Q: What does ωB97M-V without VV10//ωB97X-D3(BJ) give for gaseous Pt(MeCp) (name: (methylcyclopentadienyl)platinum)?
A: The molecular dipole moment is 0.72 D.

Task: estimate the rev-vdW-DF2 result for gaseous Al(C11H20N2)(Me)3 (C11H20N2 has SMILES CC(C)(C)n1[c-][n+](C(C)(C)C)cc1) (from the crystal with space group P21/c, 4 formula units per primitive cell).
Answer: molecular dipole moment 7.48 D and average Al–C bond length 2.056 Å

Task: estimate the PBE0-D3(BJ) result for gaseous Mg(acac)2(NH2Me) (acac: acetylacetonato).
Answer: dipole moment μ 2.66 D, HOMO energy, E_HOMO -6.18 eV, theoretical E_gap (HOMO-LUMO) 5.43 eV, E_ZPE 769.6 kJ mol⁻¹, standard molar entropy S°_m(298 K) 647 J/(mol K) and harmonic frequency of the strongest IR band 1663 1/cm

Task: estimate the scalar-relativistic r2SCAN result for a pair of neutral Kr and La atoms in vacuum (μ < 0 if La is δ−, lowest-energy electronic solution found).
Answer: dipole moment μ at an interatomic distance of 2.4 Å -1.76 D, dipole moment μ at an interatomic distance of 2.6 Å -1.87 D, dipole moment μ at an interatomic distance of 2.8 Å -1.90 D, dipole moment μ at an interatomic distance of 3 Å -1.71 D, dipole moment μ at an interatomic distance of 3.25 Å -1.52 D and dipole moment μ at an interatomic distance of 3.5 Å -1.26 D

Task: estimate the rev-vdW-DF2 result for gaseous Mo(iPr-amd)(C5Me5)(CO)2 (from the crystal with space group Pnma, 4 formula units per primitive cell).
Answer: molecular dipole moment 5.58 D, average Mo–C bond length 2.248 Å and average Mo–N bond length 2.187 Å

Task: estimate the ωB97M-V without VV10//ωB97X-D3(BJ) result for gaseous Mo(NtBu)2(NMe2) (name: bis(tert-butylimido)(dimethylamido)molybdenum).
Answer: molecular dipole moment 0.95 D

Task: estimate the scalar-relativistic r2SCAN result for a pair of neutral P and Ir atoms in vacuum (μ < 0 if Ir is δ−, lowest-energy electronic solution found).
Answer: dipole moment μ at an interatomic distance of 0.6 Å 0.52 D, dipole moment μ at an interatomic distance of 0.7 Å 1.52 D, dipole moment μ at an interatomic distance of 0.8 Å 1.71 D, dipole moment μ at an interatomic distance of 0.9 Å 3.20 D, dipole moment μ at an interatomic distance of 1 Å -1.38 D and dipole moment μ at an interatomic distance of 1.1 Å -0.93 D

Q: What does ωB97M-V without VV10//ωB97X-D3(BJ) give for gaseous RuH2F2 (name: difluorodihydridoruthenium)?
A: The molecular dipole moment is 0.55 D.